Calculated properties

Within PBEsol on r2SCAN+rVV10 geometries, the 6-cation-layer unsupported (101) slab of anatase TiO2 (space group I41/amd) (2x1 cell, bare film, Al-doped at 2 Ti sites with 1 O vacancy, cell area 39 Å², dopants in the 2nd cation layer) (remark: the same calculation in r2SCAN+rVV10 missed its lab check) is found to have an energy of segregation from the centre of the film (negative if exothermic) of -0.058 eV per Al. Within PBEsol on r2SCAN+rVV10 geometries, a freestanding HfO2 membrane with (010) faces and 6 cation layers, derived from the polar oIII polymorph (Pca2_1) (polar axis c, 2×1 cell, bare, doped with 2 Al for Hf and 1 O vacancy per 53 Å² cell, dopants in the second cation layer at the face with the higher vacuum level before doping) (remark: the same calculation in r2SCAN+rVV10 missed its lab check; the doped film is only metastable with the dopants in the middle) is found to have an energy of segregation from the centre of the film (negative if exothermic) of -0.093 eV per Al. Within r2SCAN+rVV10, an unsupported 6-cation-layer ZrO2 (001) slab cleaved from the antipolar Pbca phase (Miller indices based on a 10.1 × 5.3 × 5.1 Å unit cell, unpassivated, 2 Al_Zr + 1 V_O per 53 Å² cell, Al in the first subsurface cation layer) (remark: this method missed its lab check; includes a lasting rearrangement of the host; the doped film is only metastable with the dopants in the middle; includes a rearrangement of a face with the dopants in the middle) is found to have an energy of segregation from the centre of the film (negative if exothermic) of -0.693 eV per Al.